Ag3 In2 Sn1 in P4/mmm, No. 123 by DFT (PBEsol) → volume per atom 20 Å³ per atom
Ti2Co2NiSi4 in P3m1, +0.75% biaxial strain in the (11-20) plane by DFT (PBEsol) → volume per atom 14 Å³ per atom
Ta2NbC3 in Immm by DFT (LDA) → density of states within about 0.2 eV of the Fermi energy 0.306 states/eV per atom
Mg1 Sc7 in P6̄m2, No. 187, -2.4% (0001) biaxial strain by DFT (PBEsol) → density of states within about 0.2 eV of the Fermi energy 1.888 states/eV per atom